Calculated properties

formula & space group & system & theory & ionization potential (IP) [eV] \\
\hline
KAuF$_6$ & R-3m & (01-12) surface plane, outermost layer F, subsurface 2 F, from the bulk band edges & HSE06 & 10.7 \\
cubic double perovskite Sr$_2$CrNbO$_6$ & - & (100) surface plane, outermost layer CrNbO$_4$, subsurface Sr$_2$O$_2$, from the bulk band edges & r2SCAN+U & 5.1 \\
orthorhombic BaSi2 & Pnma & (100) surface, ending in Ba over Si, Ba and 3 Si, from the bulk band edges & r2SCAN & 3.4 \\
CaH$_2$P$_2$O$_7$ & C2/c & (112) surface plane, outermost layer H, subsurface O, O, O and H, from the bulk band edges & HSE06 & 9.0 \\
Y$_2$MoO$_6$ & P4$_2$/mnm & (100) surface plane, outermost layer O, subsurface 2 O, from the bulk band edges & r2SCAN & 7.5 \\
Ba2Cu(OH)6 & P21/c & (010) surface, ending in H over half a plane of O4H2 and BaH, from the bulk band edges & r2SCAN & 4.6 \\
CdI2-type TiCl$_2$ & - & (0001) surface plane, outermost layer Cl, subsurface Ti, from the bulk band edges & HSE06 & 5.4 \\
La$_2$MoN$_4$ & P2$_1$/c & (010) surface plane, outermost layer N, subsurface La and LaN$_2$, from the bulk band edges & HSE06 & 3.9 \\